crystal & system & theory & remark & reaction energy of the ligand's uptake [eV] \\
\hline
α-AlF$_3$(01-12) at its fivefold-coordinated site & reaction Al(acac)2* + F* + Sn(acac)2(g) → Al(acac)3* + SnF(acac)(g) at a top Al atom (originally bonded to 5 F), in-plane supercell area: 1.92 nm2 & RPBE//r2SCAN+rVV10 & not checked against measurements; a state may be metastable & 1.02 \\